{"formula": "ditellurium pentoxide (Te₂O₅)", "sg": "No. 4", "case": "(001)-oriented surface, O termination above Te", "xc": "DFT-r2SCAN", "filled surface states above valence top [eV]": 0.22, "tensile surface stress averaged over directions [N/m]": 0.1}
{"formula": "defect chalcopyrite HgAl₂Se₄", "case": "native selenium interstitial (Seᵢ)", "xc": "r²SCAN with HSE06 band edges", "zero phonon line (electron capture at charge +1) [eV]": 1.28, "relaxation energy (electron capture at charge +1) [eV]": 0.39, "emission peak if radiative (electron capture at charge +1) [eV]": 0.89, "emission width at 300 K (electron capture at charge +1) [eV]": 0.35}